DFT results

At the r2SCAN-D4//PBE0-D3(BJ) level, the gas-phase reaction Bi(OiPr)3 + NH3 → Bi(NH2)(OiPr)2 + iPrOH (remark: not checked against measurements) shows a reaction enthalpy at 298 K of 39.0 kJ/mol. According to ωB97M-V//ωB97X-D3(BJ), the gas-phase protolysis In(CH3)3 + CH3OH → In(CH3O)(CH3)2 + CH4 has a reaction enthalpy at 298 K of -68.6 kJ/mol, a Gibbs energy of reaction at 100 °C and 1 bar of -58.1 kJ/mol, a Gibbs energy of reaction at 200 °C and 1 bar of -55.1 kJ/mol, a Gibbs energy of reaction at 300 °C and 1 bar of -52.0 kJ/mol and a Gibbs energy of reaction at 400 °C and 1 bar of -48.8 kJ/mol. According to r2SCAN-D4//PBE0-D3(BJ), the gas-phase reaction Ir(Me-amd)(C2H4)2 + NH3 → Ir(NH2)(C2H4)2 + HMe-amd (Me-amd: N,N'-dimethylacetamidinato) (remark: not checked against measurements) has a reaction enthalpy at 298 K of 133.5 kJ/mol. At the PBE0-D3(BJ) level, the gas-phase reaction InCl3 + H2O → InCl2(OH) + HCl (remark: not checked against measurements) shows a reaction enthalpy at 298 K of 82.1 kJ/mol and a reaction entropy at 298 K and 1 bar of 11 J/(mol K). According to CCSD(T)//ωB97X-D3(BJ), the abstraction CrO2Cl2(g) + H(g) → CrO2Cl(g) + HCl(g) (remark: the same calculation in ωB97M-V missed its lab check on transition metals' reaction enthalpies; a large T1 diagnostic) has a reaction enthalpy at 298 K of -142.0 kJ/mol. At the rev-vdW-DF2//PBE0-D3(BJ) level, the gas-phase reaction AlH2Cl → AlCl + H2 (remark: not checked against measurements) shows a reaction enthalpy at 298 K of 52.7 kJ/mol. According to optB88-vdW//PBE0-D3(BJ), the gas-phase reaction Al(CH2CHCH2)I2 → AlI + CH2CHCH2I (remark: not checked against measurements) has a reaction enthalpy at 298 K of 225.6 kJ/mol. At the CCSD(T)//PBE0-D3(BJ) level, the gas-phase reaction Al(CH3CH(CH2)CH3)I2 → Al(CH3CH(CH2)CH3)I + I (remark: not checked against measurements) shows a reaction enthalpy at 298 K of 343.3 kJ/mol.